We ran PBEsol on HSE06 geometries on Rh in an interstitial position in c-elemental silicon (charge 0, spin 1/2, about C2v symmetry, nucleus: Si with 4 Si at 2.35 to 2.36 Å, 4.53 Å from the atom with the most spin, mean of 4 alike) (remark: not a gapped ground state in this method; sensitive to the k-mesh) and found that its spin density integrated over the atom's Voronoi cell is 0.014 electrons.
We ran DD-PBE0 on HSE06 geometries on substitutional Mg on the Si site in β-trisilicon tetranitride (charge 0, spin 1, about Cs symmetry, nucleus: Si with 4 N at 1.65 to 1.77 Å, 3.56 Å from the atom with the most spin, mean of 2 alike) and found that its spin density integrated over the atom's Voronoi cell is 0.001 electrons.
We ran hybrid DFT (HSE06) on a Ti–vacancy defect pair (Ti_{Hf}–Vac_{O}) in monoclinic hafnium(IV) oxide (charge -2, spin 1, on the O site with 4 Hf at a mean 2.20 Å, about C1 symmetry, nucleus: Hf with 6 O at 2.03 to 2.26 Å, 3.41 Å from the atom with the most spin) and found that its spin density integrated over the atom's Voronoi cell is 0.018 electrons and its d-orbital spin population in the atom's PAW sphere is 0.009 electrons.
We ran hybrid DFT (HSE06) on substitutional In on the Si site in 4H-carborundum (4H polytype, charge 0, spin 1/2, on the hexagonal site of Si, about C1 symmetry, nucleus: Si with 4 C at 1.86 to 1.89 Å, 5.01 Å from the atom with the most spin) and found that its spin density integrated over the atom's Voronoi cell is 0.011 electrons, its l = 0 projected spin population in the atom's PAW sphere is -0.002 electrons, its p-orbital spin population in the atom's PAW sphere is 0.004 electrons and its d-orbital spin population in the atom's PAW sphere is 0.008 electrons.
We ran PBEsol on HSE06 geometries on substitutional Cr on the Si site in alpha-quartz silicon(IV) oxide (P3221) (charge +1, spin 1/2, about C2 symmetry, nucleus: Si with 4 O at 1.59 to 1.67 Å, 3.17 Å from the atom with the most spin, mean of 2 alike) and found that its spin density integrated over the atom's Voronoi cell is 0.004 electrons.